{"formula": "gas-phase dissociative ionization e⁻ + Ru(allyl)2 → Ru(allyl)⁺ + allyl + 2 e⁻", "xc": "CCSD(T)//ωB97X-D3(BJ)", "remark": "not checked against measurements; a large triples correction; a ground state's spin is unsure", "thermochemical threshold Eth(0 K) [eV]": 9.98}
{"formula": "H atom loss on electron ionization of gas-phase In(O)H (giving the loosely bound complex InO⁺ and 2e⁻)", "xc": "ωB97M-V//ωB97X-D3(BJ)", "remark": "not checked against measurements", "thermochemical threshold Eth(0 K) [eV]": 11.28}
{"formula": "gas-phase dissociative electron attachment e⁻ + Bi(OMe) → Bi⁻ + OCH3", "xc": "B2GP-PLYP-D3(BJ)//ωB97X-D3(BJ)", "remark": "not checked against measurements", "thermochemical threshold Eth(0 K) [eV]": 1.20}
{"formula": "gas-phase dissociative electron attachment e⁻ + EtC≡CEt → CH3CH2CCCH2CH2 + H⁻", "case": "parent molecule: 3-hexyne", "xc": "B2GP-PLYP-D3(BJ)//ωB97X-D3(BJ)", "remark": "not checked against measurements", "thermochemical threshold Eth(0 K) [eV]": 3.73}
{"formula": "gas-phase dissociative ionization e⁻ + SiF3(NEt2) → SiF3 + NEt2⁺ (rearranged) + 2 e⁻", "xc": "r²SCAN-D4//ωB97X-D3(BJ)", "remark": "not checked against measurements", "thermochemical threshold Eth(0 K) [eV]": 9.41}
{"formula": "I-loss channel forming BeI⁻ in DEA to gaseous BeI2", "xc": "r²SCAN-D4//ωB97X-D3(BJ)", "remark": "not checked against measurements", "thermochemical threshold Eth(0 K) [eV]": 2.71}
{"formula": "dissociative (e,2e) reaction of gas-phase SnCl2I2 leading to neutral SnClI2 and the Cl⁺ ion", "xc": "r²SCAN-D4//ωB97X-D3(BJ)", "remark": "not checked against measurements", "thermochemical threshold Eth(0 K) [eV]": 16.37}
{"formula": "gas-phase dissociative ionization e⁻ + ZnMe2(PH3) → ZnMe(PH3) + CH3⁺ + 2 e⁻", "xc": "ωB97M-V//ωB97X-D3(BJ)", "remark": "not checked against measurements", "thermochemical threshold Eth(0 K) [eV]": 12.93}
{"formula": "dissociative (e,2e) reaction of gas-phase SiOCl(OH) leading to neutral SiCl(OH) and the O⁺ ion", "xc": "CCSD(T)//ωB97X-D3(BJ)", "remark": "not checked against measurements", "thermochemical threshold Eth(0 K) [eV]": 19.04}
{"formula": "gas-phase dissociative ionization e⁻ + Te(SiMe3) → Te⁺ + SiMe3 + 2 e⁻", "xc": "B2GP-PLYP-D3(BJ)//ωB97X-D3(BJ)", "remark": "not checked against measurements", "thermochemical threshold Eth(0 K) [eV]": 11.81}
{"formula": "F-loss channel forming SiH2Br⁻ in DEA to gaseous SiH2FBr", "xc": "B2GP-PLYP-D3(BJ)//ωB97X-D3(BJ)", "remark": "not checked against measurements", "thermochemical threshold Eth(0 K) [eV]": 4.57}
{"formula": "gas-phase dissociative ionization e⁻ + Mo(dmae) → Mo + dmae⁺ (rearranged) + 2 e⁻", "case": "dmae: 2-dimethylaminoethoxo", "xc": "ωB97M-V//ωB97X-D3(BJ)", "remark": "not checked against measurements", "thermochemical threshold Eth(0 K) [eV]": 8.14}
{"formula": "gas-phase dissociative electron attachment e⁻ + APTES → Si(OEt)3 + NH2CH2CH2CH2⁻", "case": "parent molecule: (3-aminopropyl)triethoxysilane", "xc": "r²SCAN-D4//ωB97X-D3(BJ)", "remark": "not checked against measurements", "thermochemical threshold Eth(0 K) [eV]": 3.62}
{"formula": "gas-phase dissociative electron attachment e⁻ + AlCl2(dmae) → AlCl(dmae) + Cl⁻", "case": "dmae: 2-dimethylaminoethoxo", "xc": "r²SCAN-D4//ωB97X-D3(BJ)", "remark": "not checked against measurements", "thermochemical threshold Eth(0 K) [eV]": 1.74}
{"formula": "gas-phase Ir(CO)2(NO)⁺ production via e⁻ + Ir(CO)3(NO) → Ir(CO)2(NO)⁺ + CO + 2e⁻", "xc": "PBE0-D3(BJ)//ωB97X-D3(BJ)", "remark": "not checked against measurements", "thermochemical threshold Eth(0 K) [eV]": 10.05}
{"formula": "gas-phase ion-pair formation e⁻ + B(OEt)2 → B(OEt)⁻ (as loosely held pieces) + OEt⁺ (rearranged) + e⁻", "xc": "ωB97M-V//ωB97X-D3(BJ)", "remark": "not checked against measurements", "thermochemical threshold Eth(0 K) [eV]": 8.88}
{"formula": "dissociative ionization of gas-phase RuF2Cl2 by electron impact to give RuF2Cl⁺ + Cl + 2e⁻", "xc": "r²SCAN-D4//ωB97X-D3(BJ)", "remark": "not checked against measurements; a ground state's spin is unsure", "thermochemical threshold Eth(0 K) [eV]": 12.38}
{"formula": "gas-phase dissociative ionization e⁻ + GeMe(OH)2 → Ge(OH)2⁺ + CH3 + 2 e⁻", "xc": "ωB97M-V//ωB97X-D3(BJ)", "remark": "not checked against measurements", "thermochemical threshold Eth(0 K) [eV]": 10.65}
{"formula": "Cl-loss channel forming SnHCl⁻ in DEA to gaseous SnHCl2", "xc": "PBE0-D3(BJ)//ωB97X-D3(BJ)", "remark": "not checked against measurements", "thermochemical threshold Eth(0 K) [eV]": 1.07}
{"formula": "gas-phase dissociative ionization e⁻ + Ir(EtCp)(C2H4)2 → Ir(EtCp)(C2H4)⁺ + C2H4 + 2 e⁻", "xc": "PBE0-D3(BJ)//ωB97X-D3(BJ)", "remark": "not checked against measurements", "thermochemical threshold Eth(0 K) [eV]": 8.79}
{"formula": "the gas-phase dissociative ionization e⁻ + SiHEt → SiH⁺ + C2H5 + 2 e⁻", "xc": "PBE0-D3(BJ)//ωB97X-D3(BJ)", "remark": "not checked against measurements", "thermochemical threshold Eth(0 K) [eV]": 10.96}
{"formula": "the gas-phase dissociative ionization e⁻ + TaCl4(OtBu) → TaCl3(OtBu)⁺ + Cl + 2 e⁻", "xc": "r²SCAN-D4//ωB97X-D3(BJ)", "remark": "not checked against measurements", "thermochemical threshold Eth(0 K) [eV]": 10.08}
{"formula": "dissociative electron capture by gaseous TaH2Cl to give TaH2 + Cl⁻", "xc": "PBE0-D3(BJ)//ωB97X-D3(BJ)", "remark": "not checked against measurements; a ground state's spin is unsure", "thermochemical threshold Eth(0 K) [eV]": 1.67}
{"formula": "gas-phase dissociative ionization e⁻ + Ni(CO)2(NMe3) → Ni(CO)(NMe3) + CO⁺ + 2 e⁻", "xc": "ωB97M-V//ωB97X-D3(BJ)", "remark": "not checked against measurements", "thermochemical threshold Eth(0 K) [eV]": 15.28}